DFT results

- a-HfOF2, reaction Hf* + 4 F* + HCl(g) → Hf vacancy + HfF3Cl(g) + HF(g) at a top Hf atom (originally bonded to 6 F), cell area 1.39 nm²: RPBE//r²SCAN+rVV10 (remark: r2SCAN+rVV10 missed its lab check on which materials etch; one site of one small amorphous model) overall energy of reaction per atom etched 0.97 eV
- the reaction RhCp(CO)2* → Rh(CO)2* + (Cp)* on Rh(111) precovered with 3.8 NH per nm², 1.57 nm² cell: RPBE//rev-vdW-DF2 (remark: DFT didn't follow the whole path; the clean surface's value is doubtful; it binds differently on the clean surface) ΔΔE_TS (covered − clean, each vs. gas phase) 0.82 eV
- aqueous cleavage of the Si-N bond of Si(OSi(OH)3)(OH)2-NHSiH3 (a cluster model of nitride with silica on it) by water (helped by H3PO4), 3 additional explicit water molecules, 1 M etchant, associative mechanism: r²SCAN-D4/SMD//B3LYP-D4 (remark: this method missed its lab check; the change with temperature is unreliable; ωB97M-V's Si-N barriers are far below those from measured etch rates) base-10 logarithm of the per-bond Eyring rate in s⁻¹ at 80 °C and an etchant concentration of 1 mol L⁻¹ 6.3, base-10 logarithm of the per-bond Eyring rate in s⁻¹ at 160 °C and an etchant concentration of 1 mol L⁻¹ 5.3
- transition state of the gas-phase silylation Cu(hfac)(vtms) + SiH4 → Cu(SiH3)(vtms) + Hhfac, singlet path; Hhfac: hexafluoroacetylacetone (enol), hfac: hexafluoroacetylacetonate, vtms: vinyltrimethylsilane, SiC5H12: ωB97X-D3(BJ) H···O separation in the nascent bond 1.21 angstrom, MBO of the forming H–O bond 0.43
- low-density a-InGaZnO4 (ρ = 5.24 g/cm³), In atom (bonded to 4 O; to 5 O without the defect; 3.76 Å from the defect) at an O vacancy (charge +2; the missing O was bonded to 1 In, 1 Ga and 1 Zn; nearest metals In at 2.2 Å, Zn at 2.2 Å, Ga at 2.8 Å, Zn at 3.1 Å and In at 3.5 Å): HSE06 on r²SCAN geometries (remark: such values missed their lab check, which had only other elements; a learned potential made the glass; includes a lasting rearrangement of the glass; the sign means little, as η is near 1) ¹¹⁵In NQCC (C_Q) 166 MHz
- V_O in a-In-Ga-Zn-O (In:Ga:Zn = 4:2:3), realization no. 1 of the 168-atom cell: r²SCAN + transition-state theory (remark: a learned potential made the glass; not checked against measurements) log10 of the effective defect diffusivity in cm²/s at 400 °C, Fermi level at the conduction band minimum, including trapping at charge 0 -11.7
- aqueous half-reaction [MoF2(OH)3(H2O)]⁻ + H⁺ + e⁻ ⇌ [MoF2(OH)2(H2O)2]⁻: ωB97M-V/C-PCM//B3LYP-D4 with no outer waters (remark: the same calculation in ωB97M-V/SMD missed its lab check) E⁰ vs. standard hydrogen electrode -0.62 V
- amorphous Si3N4 film surface with NH2 and NH site densities of 4.3 and 4.3 nm⁻², respectively, reaction [C2H3O2]* + Mo(NMe2)4 → NMe2* + [C2H3O2]Mo(NMe2)3 (Mo(NMe2)4 = tetrakis(dimethylamido)molybdenum) at a full inhibitor layer of acetic acid (bound by AcOH + NH2* → C2H3O2* + NH3; 4.3 per nm²), less one molecule per cell,, lateral cell area 1.16 nm², under 10 Pa of gas: transition-state theory on r²SCAN+rVV10 (remark: not checked against measurements; an unconfirmed saddle; its edge-sharing tetrahedra may be unusually reactive; one patch of a glass that a learned potential made; the slab has a lower form; with estimated vibrations) log10 of the site-normalised net rate (s⁻¹) at 150 °C, parallel reactions not considered -22.7, log10 of the site-normalised net rate (s⁻¹) at 250 °C, parallel reactions not considered -19.3, log10 of the site-normalised net rate (s⁻¹) at 350 °C, parallel reactions not considered -17.0
- wurtzite GaN (space group P63mc, #186), Vac_N, charge 0, spin 1/2, about Cs symmetry, nucleus: Ga with 4 N at 1.94 to 1.95 Å, 3.2 Å from the atom with the most spin: r²SCAN on HSE06 geometries ⁶⁹Ga quadrupolar coupling constant CQ 2.97 MHz, integrated spin magnetization in the atom's Voronoi volume 0.011 electrons
- CH2CH(ads) → CH2(ads) + CH(ads) on mixed-terminated (N/Ti) TiN(100): rev-vdW-DF2 TS bond distance of the cleaving C–C bond 2.95 angstrom, transition-state imaginary-mode wavenumber with immobile slab atoms, sign dropped 102 cm⁻¹, total net Bader charge of the adsorbed species in the TS geometry -0.74 e, ZPE correction to the forward barrier -0.11 eV
- Ru(cyclo-CH2CHCHCHCHCH)(C6H6)* → Ru(C6H6)* + cyclo-CH2CHCHCHCHCH* on Ru(10-15): RPBE//rev-vdW-DF2 activation energy from the adsorbed reactant 0.25 eV
- O_i point defect near the interface of a-Al2O3 on a-InGaZn4O7, 1.4 Å from interface 2 in the amorphous Al2O3 layer, with 2 Al and 1 In nearest neighbors at charge +1 versus 2 Al and 1 In at charge -2: HSE06 hybrid DFT (remark: one site in one model; a metastable level; the defect moves or rebonds away from this site; its depth differs with its charge; this method missed its lab check) -1/-2 trap level above the valence band edge of amorphous InGaZn4O7 1.14 eV, (-1/-2) charge transition level below the CBM of amorphous InGaZn4O7 1.33 eV, -1/-2 trap level above the valence band edge of amorphous Al2O3 1.16 eV, (-1/-2) charge transition level below the CBM of amorphous Al2O3 4.27 eV
- wurtzite GaN with Gd on 8.33% of the cation sites, stress-free, one quasi-random Ga44Gd4N48 cell, lowest unconstrained path found for polarization reversal in 48 formula units: r2SCAN meta-GGA (remark: not checked against measurements) energy barrier for polarization reversal 93.6 meV per formula unit
- Σ7 (321)[-111] symmetric tilt grain boundary in fcc Ag: DFT (PBEsol) (remark: the same calculation in r2SCAN missed its lab check) interfacial energy of the grain boundary 0.647 J/m^2
- the gas-phase dissociative electron attachment e⁻ + ZrCpF2 → ZrF2 + Cp⁻: B2GP-PLYP-D3(BJ)//ωB97X-D3(BJ) (remark: not checked against measurements; a ground state's spin is unsure) thermochemical threshold Eth(0 K) 2.97 eV
- amorphous multicomponent oxide with In, Ga and Zn cations in a mole ratio of 1:3:6, O atom (neighbours Ga at 1.85 Å (which has 4 O), Ga at 1.85 Å (4 O), Zn at 2.02 Å (3 O); 3.46 Å from the defect) at an O vacancy (charge 0; the missing O was bonded to 1 Ga and 2 Zn; nearest metals Ga at 1.5 Å, Zn at 1.6 Å, Zn at 2.6 Å, Ga at 2.9 Å and Zn at 3.7 Å): HSE06 ΔSCF on r²SCAN geometries (remark: not checked against measurements; a learned potential made the glass; includes a lasting rearrangement of the glass) O 1s chemical shift in binding energy, referenced to the average of all O sites in the defect-free film -0.21 eV
- free pair of neutral tellurium and iodine atoms, lowest state found, positive when the dipole vector (− to +) points toward I: scalar-relativistic r²SCAN electric dipole moment μ(r = 1.4 Å) 1.16 D, electric dipole moment μ(r = 1.5 Å) 1.21 D, electric dipole moment μ(r = 1.6 Å) 1.23 D, electric dipole moment μ(r = 1.8 Å) 1.20 D, electric dipole moment μ(r = 2 Å) 1.04 D, electric dipole moment μ(r = 2.2 Å) 0.75 D
- a free-standing (110) film of 6 cation layers cut from tetragonal (P42/nmc) Hf0.5Zr0.5O2, indexed on a 3.6 × 3.6 × 5.2 Å cell, Hf and Zr in alternate planes, at +3% biaxial strain, bare, held to its symmetry: r²SCAN+rVV10 (remark: not checked against measurements; keeps its phase only while its symmetry is held; the k-mesh can miss a band edge) electron affinity from the bulk CBM, averaged over both surfaces 3.23 eV
- gas-phase dissociative ionization e⁻ + ZnMeBr → ZnBr + CH3⁺ + 2 e⁻: ωB97M-V//ωB97X-D3(BJ) (remark: not checked against measurements) thermochemical threshold Eth(0 K) 12.90 eV
- a-Ga2O3, Ga atom (bonded to 5 O; to 6 O without the defect; 2.29 Å from the defect) at an O vacancy (charge 0; the missing O was bonded to 4 Ga; nearest metals Ga at 1.5 Å, Ga at 1.8 Å, Ga at 2.3 Å, Ga at 2.3 Å and Ga at 3.4 Å): HSE06 on r²SCAN geometries (remark: such values missed their lab check; a learned potential made the glass) C_Q (e²qQ/h) of ⁷¹Ga -16.8 MHz
- SiI2CH3 adsorbed on Si-terminated ZrSi2(021) (axes c < a < b): rev-vdW-DF2 (remark: this method missed its lab check) E_f (vs. CH4(g), SiH4(g), HI(g), H2(g)) -2.65 eV
- amorphous multicomponent oxide with In, Ga and Zn cations in a mole ratio of 5:1:6, Zn atom (bonded to 4 O; 3.83 Å from the defect) at an O vacancy (charge +2; the missing O was bonded to 2 In and 2 Zn; nearest metals Zn at 2.0 Å, Zn at 2.4 Å, In at 2.4 Å, In at 2.7 Å and Zn at 3.0 Å): r2SCAN meta-GGA (remark: not checked against measurements; a learned potential made the glass; without the cell's charged background, about 0.2 eV higher per unit of positive charge; with the core hole its sign may differ) Zn 1s binding energy shift without final-state effects, relative to the Zn average in the defect-free film 0.08 eV, change in the atom's initial-state Zn 1s binding energy on introducing the defect 0.27 eV
- asymmetric grain boundary in Os2Al3-type Ru2Al3 with boundary planes (1 2 -5) and (-1 1 -4) and a misorientation angle of 50°: r2SCAN meta-GGA interfacial excess volume per unit area 0.35 angstrom, smallest distance between two Al atoms 2.52 angstrom, minimum Al-Ru distance 2.29 angstrom, smallest distance between two Ru atoms 2.56 angstrom
- Mo(110) with 0.9 Cl per nm² on its terrace, etch step *MoOCl2 + *Cl → MoOCl3(g) (the Mo is an adatom, and takes Cl from the terrace), 1.12 nm² cell: RPBE//r²SCAN+rVV10 (remark: not checked against measurements; a structure isn't fully relaxed; the open-shell product is less sure) desorption energy of the gas-phase product from its most stable adsorbed configuration found 2.97 eV
- bare (111)-oriented copper surface, F atom (bonded to Hf, and to Cu of the surface; one of 2 alike) of intact adsorbed HfF4, surface coverage 1.14 nm⁻²: PBEsol ΔSCF on r²SCAN+rVV10 geometries (remark: its lab check passed, but had no case like this) F 1s core-level binding energy relative to EF (calibrated against one experimental peak) 684.15 eV
- La,Gd-codoped polar orthorhombic (Pca2_1) ZrO2 with La on 6.25% and Gd on 6.25% of the cation sites and compensating vacancies on 3.12% of the O sites, fully relaxed Zr28La2Gd2O62 supercell, one special quasi-random structure: r²SCAN+rVV10 (remark: the polar phase is strongly distorted) effective coordination number of O 3.3, average bond length lav of O 2.155 angstrom
- gaseous GeHEt, name: ethylhydridogermanium: binary-encounter-Bethe (BEB) theory on Hartree-Fock orbitals with an ωB97M-V threshold (remark: not checked against measurements) 70 eV total electron ionisation (EI) cross-section 9.98 Å², 100 eV total electron ionisation (EI) cross-section 9.38 Å², 200 eV total electron ionisation (EI) cross-section 7.08 Å², 500 eV total electron ionisation (EI) cross-section 3.99 Å², 1000 eV total electron ionisation (EI) cross-section 2.38 Å²
- gaseous Si(iPr)Cl3, name: trichloro(isopropyl)silane: ωB97M-V//ωB97X-D3(BJ) Cl-centred 3p character of the orbital holding the additional electron in the structurally relaxed anion 34 %, Si-centred 3p character of the orbital holding the additional electron in the structurally relaxed anion 32 %, Si-centred 3s character of the orbital holding the additional electron in the structurally relaxed anion 24 %, fraction of the excess-electron orbital not spanned by the occupied free-atom shells at the anion equilibrium geometry 4 %, RMS radius of the excess-electron orbital in the relaxed anion 2.1 angstrom
- TiN(100) (bare) versus OH-terminated a-SiO2 at 4.1 per nm², initial uptake of tricarbonyl(trimethylenemethane)ruthenium after the inhibitor 1-hexyne (100 Pa; a full layer wherever it stays), P_prec = 10 Pa: transition-state theory on optB88-vdW//r²SCAN+rVV10 (no better than guessing on published processes) (remark: r2SCAN+rVV10 missed its lab check on sticking probabilities; first steps on ideal surfaces, not a film's selectivity; one patch of a glass that a learned potential made; the limits are for a further step that takes 1 s or no time; the reference surface relaxed to a lower form; the slab has a lower form; this approach missed its lab check on selectivity; uptake on TiN(100) is rough) lower limit of lg(r_TiN(100)/r_SiO2) at 150 °C -29.3, lower limit of lg(r_TiN(100)/r_SiO2) at 250 °C -26.1, lower limit of lg(r_TiN(100)/r_SiO2) at 350 °C -23.8, upper limit of the common logarithm of the ratio of the uptake rate on the (100) surface of TiN to that on SiO2 at 150 °C -28.1, upper limit of the common logarithm of the ratio of the uptake rate on the (100) surface of TiN to that on SiO2 at 250 °C -20.8, upper limit of the common logarithm of the ratio of the uptake rate on the (100) surface of TiN to that on SiO2 at 350 °C -15.5
- W(CO)4(OH2)⁻ + CO channel of dissociative attachment to W(CO)5(OH2) in the gas phase: B2GP-PLYP-D3(BJ)//ωB97X-D3(BJ) (remark: not checked against measurements) thermochemical threshold Eth(0 K) 0.51 eV
- isolated slab with 6 metal-atom layers built from bulk P42/nmc HfO2 in the (110) orientation, indexed with a = 3.6 Å, b = 3.6 Å, c = 5.2 Å, clean slab biaxially strained by -1.5%: r²SCAN+rVV10 (remark: not checked against measurements; it may have no barrier to the lower form; only metastable; the k-mesh can miss a band edge) two-surface average ionization energy (IE) 7.71 eV, electron affinity referenced to the mean vacuum level of the two surfaces 3.65 eV, calculated band-gap energy (counting any surface states) 4.07 eV
- borophosphosilicate glass (Si28B6P4O75, B:P:Si = 3:2:14), reaction P-O + H2O → P-OH + H-O of one molecule with one P-O bond, one reaction site chosen for a low transition state: 1.57 Å bond, attacked P 4-fold coordinated by O, leaving O linked to 1 P and 1 Si at 128° from the bond: rev-vdW-DF2 on r²SCAN+rVV10 geometries (remark: the same calculation in r2SCAN+rVV10 missed its lab check on reaction energies; the glass is a bond-switching model) reaction energy relative to the gas-phase molecule and the pristine glass (negative = exothermic) -0.22 eV